Compound  Space group  System  Functional  Remark  Result
SrPtZn  P-6m2  -  PBEsol  -  mean density of states in a window of roughly ±0.2 eV centred on EF 0.356 states/eV per atom; ⟨vF⟩ 7.086 10⁵ m/s; G_VRH 24.15 GPa; Young's modulus (Voigt–Reuss–Hill average) 64.56 GPa; elastic constant C11 124.2 GPa; elastic constant C12 83.88 GPa
Ga2PSb  C2/m  -  HISS  -  mean density of states in a window of roughly ±0.2 eV centred on EF 0.350 states/eV per atom; ⟨vF⟩ 10.30 10⁵ m/s
InPt₂SrSb  P2₁/m, No. 11  (010) slab, 9.0 Å thick layer  TM  -  mean density of states in a window of roughly ±0.2 eV centred on EF 0.510 states/eV per atom
AgPd₄  R-3m, No. 166  -  r2SCAN  -  mean density of states in a window of roughly ±0.2 eV centred on EF 1.532 states/eV per atom
La6RhSn2  P-62m  (10-10) surface, 7.3 Å film  BLYP  -  mean density of states in a window of roughly ±0.2 eV centred on EF 1.126 states/eV per atom
CuRhIrBa  R3m, No. 160  (11-20) slab, 8.7 Å thick layer  BEEF-vdW  -  mean density of states in a window of roughly ±0.2 eV centred on EF 1.073 states/eV per atom; maximum spin magnetic moment on a single atom 0.000 μ_B
Mn₇Zr₆  R-3m, No. 166  (10-11) slab, 4.2 Å thick layer  HSE06  -  mean density of states in a window of roughly ±0.2 eV centred on EF 0.754 states/eV per atom
SnAuCu  I4/mmm, No. 139  (100) slab, 6.1 Å thick layer  r²SCAN+SOC  doubtful  mean density of states in a window of roughly ±0.2 eV centred on EF 0.355 states/eV per atom
HfAuN  I4/mmm  (100) surface, 5.8 Å film  optB88-vdW  doubtful  mean density of states in a window of roughly ±0.2 eV centred on EF 0.184 states/eV per atom
Sc2AlSi2  P4/mbm  (100) surface, 16.4 Å film  LDA  -  mean density of states in a window of roughly ±0.2 eV centred on EF 0.475 states/eV per atom
Co5Pd3  P3m1  -  PBEsol  -  mean density of states in a window of roughly ±0.2 eV centred on EF 0.910 states/eV per atom; spin polarisation near the Fermi level -61.31 %; maximum spin magnetic moment on a single atom 1.853 μ_B
Mg5Zn4  I4/mmm  -  r2SCAN  -  mean density of states in a window of roughly ±0.2 eV centred on EF 0.335 states/eV per atom
AlZnNi₄Hf₂  P-3m1, No. 164  (10-10) slab, 10.5 Å thick layer  GAM  -  mean density of states in a window of roughly ±0.2 eV centred on EF 0.635 states/eV per atom
Ag₆Sr₂Ba  P6/mmm, No. 191  (10-10) slab, 21.4 Å thick layer  HISS  -  mean density of states in a window of roughly ±0.2 eV centred on EF 0.325 states/eV per atom
Zn₂Pd₂Zr  -  (100)-cut slab, ≈11-Å-thick layer with the outermost Pd substituted by Au, indices in the ordered crystal's lattice basis  rev-vdW-DF2  -  mean density of states in a window of roughly ±0.2 eV centred on EF 0.691 states/eV per atom
HgCa  -  (110)-cut slab, about 10 Å thick, with cadmium in place of the outermost mercury  LDA  -  mean density of states in a window of roughly ±0.2 eV centred on EF 0.771 states/eV per atom